{"compound": "amorphous SiO2 surface at a coverage of 4.1 F atoms per nm²", "system": "N atom (bonded to C and Mo; one of 2 alike) of intact adsorbed Mo(NtBu)2(NMe2)2, adsorbed at an areal density of 0.69/nm²", "method": "r2SCAN ΔSCF on r2SCAN+rVV10 geometries", "remark": "not checked against measurements; one small patch, and a learned potential made the glass; the surface is metastable, as it has a lower form", "core-level N 1s binding-energy shift (relative to N bonded to C and Mo in gaseous Mo(NtBu)2(NMe2)2) [eV]": 1.09, "initial-state part of the N 1s shift (relative to N bonded to C and Mo in gaseous Mo(NtBu)2(NMe2)2) [eV]": 1.61, "final-state (screening) part of the N 1s shift (relative to N bonded to C and Mo in gaseous Mo(NtBu)2(NMe2)2) [eV]": -0.52}
{"compound": "gaseous InH2Et", "system": "name: ethyldihydridoindium", "method": "binary-encounter-Bethe (BEB) theory on G0W0 levels//ωB97X-D3(BJ)", "remark": "this method missed its lab check", "peak total electron-impact ionization cross section [Å²]": 11.6}
{"compound": "intermediate in the aqueous oxidation of the Si-Si bond of Si(OH)3-Si(SiH3)2GeH3 (a cluster model of SiGe) by HO2⁻", "system": "3 further explicit waters, etchant at 1 mol/L, multistep oxidation; at this point: adduct", "method": "B3LYP-D4/C-PCM", "Si-Si distance (bond to the leaving group) [Å]": 2.384}
{"compound": "reaction Ir(cod)* → Ir* + cod* on Ir(100)", "system": "cod: 1,5-cyclooctadiene", "method": "harmonic transition-state theory on optB88-vdW//rev-vdW-DF2", "remark": "the same calculation in rev-vdW-DF2 missed its lab check on barriers; a much lower path may exist; no saddle was found on the path", "log10 of the forward rate constant in s⁻¹ (200 °C)": -0.4, "log10 of the forward rate constant in s⁻¹ (300 °C)": 2.0, "log10 of the forward rate constant in s⁻¹ (400 °C)": 3.8, "log10 of the backward rate constant in s⁻¹ (300 °C, per site at unit coverages)": 6.5}
{"compound": "AuSn", "space_group": "P63/mmc", "system": "cleavage on the (10-10) plane, NiAs-type structure, cut between atomic planes 1.26 Å apart, with Sn outermost on both sides", "method": "r2SCAN+rVV10 on r2SCAN geometries", "remark": "not checked against measurements", "relaxed work of separation (both faces together, in the 1×1 cell) [J/m²]": 1.611, "rigid work of separation (both faces together, unrelaxed) [J/m²]": 1.727, "peak traction (in rigid separation, estimated at r2SCAN's peak opening) [GPa]": 9.91}
{"compound": "β-gallia", "space_group": "C2/m, no. 12", "system": "nitrogen–zinc complex (N_O–Zn_Ga), ground-state configuration in each charge state", "method": "DD-r2SCAN", "remark": "the pair may not be bound; not checked against measurements", "lowest principal value of the elastic dipole (positive if it expands the crystal) (charge -2, Fermi level at the valence band top) [eV]": 8.1, "middle principal value of the elastic dipole (positive if it expands the crystal) (charge -2, Fermi level at the valence band top) [eV]": 11.1, "highest principal value of the elastic dipole (positive if it expands the crystal) (charge -2, Fermi level at the valence band top) [eV]": 12.7}
{"compound": "bare W(110)", "system": "O atom (in C5H7CuO2; bonded to C and Cu, and to W of the surface) of the adsorbed product of the step Cu(acac)2 → Cu(acac)* + acac*, coverage 0.88 per nm²", "method": "r2SCAN ΔSCF on r2SCAN+rVV10 geometries", "remark": "not checked against measurements; the product may have lower forms", "core-level O 1s binding-energy shift (relative to O bonded to 2 H in gaseous H2O, after adding the adsorbate-free surface's work function) [eV]": -4.22, "initial-state part of the O 1s shift (relative to O bonded to 2 H in gaseous H2O, after adding the adsorbate-free surface's work function) [eV]": 1.40, "final-state (screening) part of the O 1s shift (relative to O bonded to 2 H in gaseous H2O, after adding the adsorbate-free surface's work function) [eV]": -5.62}
{"compound": "ferroelectric orthorhombic hafnium dioxide", "system": "titanium incorporated on the hafnium sublattice, charge -2, spin 1, about C1 symmetry, nucleus: Ti with 7 O at 2.15 to 2.40 Å, part of the defect and with the most spin", "method": "PBEsol on HSE06 geometries", "remark": "transition-metal guests' couplings missed their lab check; the electron may be partly the host's own; the orbital term is left out, and may be large", "axial ⁴⁷Ti hyperfine coupling b (A∥ = a + 2b) [MHz]": -1.89}
{"compound": "a single N adatom on bare β-Si3N4(0001)", "method": "DFT-PBEsol", "remark": "not checked against measurements; the surface is metastable, as it has a lower form", "adsorption energy from the free atom (negative if bound) [eV]": -4.406}
{"compound": "inverse spinel dizinc stannate", "space_group": "P4122, no. 91", "system": "scandium incorporated on the zinc sublattice, at the 4a Wyckoff position with 6 O nearest neighbours, average distance 2.13 Å", "method": "DFT-r2SCAN", "Bader charge of the Sc atom (defect charge +1) [e]": 2.10}
{"compound": "anatase titanium(IV) oxide", "space_group": "I41/amd, no. 141", "system": "nitrogen incorporated on the oxygen sublattice, overall spin moment 1 μB when the defect charge is 0, 0 μB when it is -1", "method": "DD-r2SCAN", "remark": "one charge is never the lowest (negative U); such values missed their lab check", "vertical emission energy if radiative (electron capture at charge 0) [eV]": 0.87, "vertical photoionization energy (electron release from charge -1) [eV]": 3.20}
{"compound": "rutile SnO2", "space_group": "P42/mnm", "system": "Ga on Sn's site next to N on O's site, charge -1, spin 1/2, about C2v symmetry", "method": "r2SCAN on HSE06 geometries", "net spin on all the Ga atoms [electrons]": -0.01, "net spin on all the N atoms [electrons]": 0.93, "net spin on all the O atoms [electrons]": 0.09, "net spin on all the Sn atoms [electrons]": -0.01}
{"compound": "amorphous 3:1:1 indium-gallium-zinc oxide", "system": "Ga atom (bonded to 5 O; 3.67 Å from the defect) at interstitial H (charge -1; as H on metal; nearest metals In at 1.8 Å, In at 2.3 Å, In at 2.7 Å, In at 3.0 Å and Ga at 3.2 Å)", "method": "HSE06 on r2SCAN geometries", "remark": "such values missed their lab check; a learned potential made the glass; usually not the lowest form at this charge", "quadrupole coupling C_Q of ⁷¹Ga [MHz]": 6.7}
{"compound": "wurtzite AlN", "space_group": "P63mc", "system": "Ga on Al's site next to O on N's site, charge 0, spin 1/2, about Cs symmetry, nucleus: Al with 4 N at 1.89 to 1.90 Å, 5.34 Å from the atom with the most spin, mean of 2 alike", "method": "DFT-HSE06", "remark": "this charge is never the stable one", "quadrupole coupling eQVzz/h of ²⁷Al [MHz]": 1.46, "field-gradient asymmetry η": 0.57, "net spin on the atom (in its Voronoi cell) [electrons]": 0.003, "net s spin on the atom (in its PAW sphere) [electrons]": 0.001, "net p spin on the atom (in its PAW sphere) [electrons]": 0.001}
{"compound": "bare AlSb(110)", "system": "reaction Si2H6(g) → SiH3* + SiH3* (dissociative adsorption; SiH3 goes to the Sb atom and SiH3 to the Al atom) at two bonded surface atoms (bare Al and bare Sb), lateral cell area of 1.61 nm²", "method": "transition-state theory on rev-vdW-DF2//r2SCAN+rVV10", "remark": "r2SCAN+rVV10 missed its lab check on barriers", "log10 of the rate of crossing the barrier in s⁻¹ (from the gas at 1 Torr, per free site, 400 °C)": -4.4, "log10 of the rate of crossing the barrier in s⁻¹ (from the gas at 1 Torr, per free site, 550 °C)": -3.2, "log10 of the rate of crossing the barrier in s⁻¹ (from the gas at 1 Torr, per free site, 700 °C)": -2.4, "log10 of the rate constant of crossing the barrier in s⁻¹ (from the adsorbed state, 400 °C)": 2.6, "log10 of the rate constant of crossing the barrier in s⁻¹ (from the adsorbed state, 550 °C)": 4.5, "log10 of the rate constant of crossing the barrier in s⁻¹ (from the adsorbed state, 700 °C)": 5.7}
{"compound": "amorphous phase of InGaZnO4 (270 K/ps quench)", "system": "Zn atom (bonded to 4 O; 2.54 Å from the defect) at interstitial H (charge +1; as a hydroxyl; nearest metals Ga at 2.4 Å, Zn at 2.5 Å, Ga at 3.2 Å, Ga at 3.3 Å and In at 3.4 Å)", "method": "LAK on r2SCAN geometries", "remark": "such values missed their lab check; a learned potential made the glass", "quadrupole coupling C_Q of ⁶⁷Zn [MHz]": -23.3}
{"compound": "W at the coincidence interface between Cu(111) and bilayer graphene", "system": "one solute atom in 0.66 nm², cells matched 12:13 at the surfaces, in-plane twist 16.1°, graphene strains -1.5% and -1.5%", "method": "rev-vdW-DF2", "remark": "not checked against measurements; an idealized interface, with no sites tried inside the graphene", "segregation energy from a substitutional site in bulk Cu (negative if bound) (most stable site) [eV]": 0.02}
{"compound": "platinum dialuminide (PtAl2)", "space_group": "Fm-3m, no. 225", "system": "titanium diffusion via vacancies, on the Al sublattice, in a pair with one Al vacancy", "method": "RPBE on r2SCAN geometries", "remark": "not checked against measurements; activation energies built on it missed their lab check", "migration barrier (in all three dimensions) [eV]": 1.05, "top of the highest hop in which the guest moves (above the lowest guest-vacancy pair) [eV]": 0.92}
{"compound": "a regular As-As bond with added O near the interface of Al2O3 on As-terminated In0.5Ga0.5As(001)", "system": "1.2 Å into the In0.5Ga0.5As from interface 1, the upper As-terminated (001) face of In0.5Ga0.5As against Al2O3", "method": "DFT-HSE06", "remark": "one site in one model; one charge is only metastable; the passivant doesn't stay bonded at the defect; a nearby site is lower; a lower state of another sort isn't counted; includes a wider rearrangement of the stack; this method missed its lab check", "transition level above valence band of In0.5Ga0.5As (0/-1) [eV]": 1.31}
{"compound": "Al(CH3)F on the (100) surface of rhodium", "method": "rev-vdW-DF2", "remark": "this method missed its lab check", "formation energy (against Al(s), CH4(g), HF(g) and H2(g)) [eV]": -2.68}
{"compound": "3C-SiC", "space_group": "F-43m", "system": "Mn on Si's site, 3C polytype, charge +1, spin 1, about Td symmetry", "method": "PBEsol on HSE06 geometries", "remark": "may be spin-contaminated", "net spin on all the C atoms [electrons]": -0.20, "net spin on all the Mn atoms [electrons]": 2.04, "net spin on all the Si atoms [electrons]": 0.16}
{"compound": "SiBrI* → SiBr* + I* on the Si-terminated C54-TiSi2(111) surface", "method": "harmonic transition-state theory on r2SCAN+rVV10//rev-vdW-DF2", "remark": "the same calculation in rev-vdW-DF2 missed its lab check on barriers; no saddle, as the path falls straight to the products", "log10 of the forward rate constant in s⁻¹ (200 °C)": 9.8, "log10 of the forward rate constant in s⁻¹ (300 °C)": 10.3, "log10 of the forward rate constant in s⁻¹ (400 °C)": 10.6, "log10 of the backward rate constant in s⁻¹ (300 °C, per site at unit coverages)": 9.3}
{"compound": "O vacancy near the interface of amorphous Al2O3 on monolayer WSe2", "system": "d = 2.1 Å from interface 2 into a-Al2O3, local coordination 3 × Al", "method": "r2SCAN+rVV10", "remark": "one site in one model; a metastable level in HSE06; not converged with the cell's size; a lower structure may be missing; the same calculation in HSE06 missed its lab check", "transition level above valence band of monolayer WSe2 (+2/+1) [eV]": 0.23}
{"compound": "Co(CO)(NO) adsorbate on the CoAl(110) slab with mixed Al–Co termination and a pre-existing O adlayer of 11.0 atoms/nm²", "system": "lateral cell area: 0.91 nm²", "method": "optB88-vdW//rev-vdW-DF2", "remark": "the same calculation in rev-vdW-DF2 missed its lab check on clean surfaces; the surface itself rearranges", "formation energy (against Co(s), CH4(g), H2O(g), NH3(g) and H2(g)) [eV]": 3.66}
{"compound": "o-Hf0.5Zr0.5O2(100) on a-SiO2", "system": "Hf atom (bonded to 6 O at 1.96 to 2.81 Å and 1 H at 1.99 Å; bonded to the added H; 1.2 Å into the orthorhombic Hf0.5Zr0.5O2 from the interface) at an O vacancy with added 2 H (charge +2; 0.7 Å into the amorphous SiO2 from the interface) in a stack", "method": "r2SCAN ΔSCF on HSE06 geometries", "remark": "atoms' shifts narrowly missed their lab check; one small model of the interface; the alloy is an ordered stand-in; includes a wider rearrangement of the stack; the frozen core made Hf's shifts 21% too large in test molecules", "core-level Hf 4f binding-energy shift (relative to the mean line inside the orthorhombic Hf0.5Zr0.5O2 without the defect) [eV]": 0.14}
{"compound": "amorphous indium-gallium oxide (2:1 In:Ga)", "system": "In atom (bonded to 6 O; 3.81 Å from the defect) at interstitial H (charge -1; as H on metal; nearest metals In at 1.8 Å, In at 2.0 Å, Ga at 2.4 Å, Ga at 3.3 Å and Ga at 3.6 Å)", "method": "LAK on r2SCAN geometries", "remark": "such values missed their lab check, which had only other elements; a learned potential made the glass; usually not the lowest form at this charge", "quadrupole coupling C_Q of ¹¹⁵In [MHz]": 186}
{"compound": "single interstitial Ti atom in a-Si2N2O", "system": "in charge state +1, mean value across supercells", "method": "DFT-r2SCAN", "remark": "a learned potential made the glass", "Bader charge of Ti (at the transition state of migration) [e]": 1.59, "net spin moment (at the transition state of migration) [μB]": 1, "distance from Ti to its nearest atom (at the transition state of migration) [Å]": 2.04, "strain energy of the glass (at the transition state of migration) [eV]": 5.04}
{"compound": "gaseous IrClBr2", "system": "name: dibromochloroiridium", "method": "G0W0@ωB97X-D3(BJ)//ωB97X-D3(BJ)", "remark": "not checked against measurements", "binding energy of occupied level 1 (counted from the highest, with levels of like energy grouped) [eV]": 9.2, "binding energy of occupied level 2 (counted from the highest, with levels of like energy grouped) [eV]": 9.6, "binding energy of occupied level 3 (counted from the highest, with levels of like energy grouped) [eV]": 9.7, "binding energy of occupied level 4 (counted from the highest, with levels of like energy grouped) [eV]": 10.0, "binding energy of occupied level 5 (counted from the highest, with levels of like energy grouped) [eV]": 10.3, "binding energy of occupied level 6 (counted from the highest, with levels of like energy grouped) [eV]": 10.6}
{"compound": "α-aluminium oxide", "space_group": "R-3c, no. 167", "system": "tellurium incorporated on the oxygen sublattice, overall spin moment 0 μB when the defect charge is +6, 1 μB when it is +5", "method": "DFT-HSE06", "remark": "it has rearranged away from the named sites; the same atoms are lower as another defect; an unsure charge correction", "transition level above valence band (+6/+5) [eV]": 1.39, "transition level below conduction band (+6/+5) [eV]": 6.72}
{"compound": "gaseous IrBr4", "system": "name: iridium tetrabromide", "method": "binary-encounter-Bethe (BEB) theory on G0W0 levels//ωB97X-D3(BJ)", "remark": "not checked against measurements; a ground state's spin is unsure", "electron-impact ionization rate coefficient (Maxwellian electrons, kT = 2 eV) [m³/s]": 8.7e-16, "electron-impact ionization rate coefficient (Maxwellian electrons, kT = 3 eV) [m³/s]": 6.7e-15, "electron-impact ionization rate coefficient (Maxwellian electrons, kT = 5 eV) [m³/s]": 4e-14, "electron-impact ionization rate coefficient (Maxwellian electrons, kT = 10 eV) [m³/s]": 1.9e-13}
{"compound": "an extra Y atom in amorphous W4N", "system": "relaxed from the largest voids, mean over sites", "method": "PBEsol on r2SCAN geometries", "remark": "not checked against measurements; a learned potential made the glass", "solution energy (against bulk Y) [eV]": 0.51}
{"compound": "the aqueous reaction S(O)2(OH)(OOH) + SiH(SiH3)(OSiH3)2 → H2SO4 + SiH(OSiH3)3", "system": "undissociated molecules at 1 mol/L in pure water, no explicit solvent", "method": "r2SCAN-D4/SMD//B3LYP-D4", "remark": "checked against only a few measurements", "Gibbs energy of reaction at 25 °C [kJ/mol]": -555.4}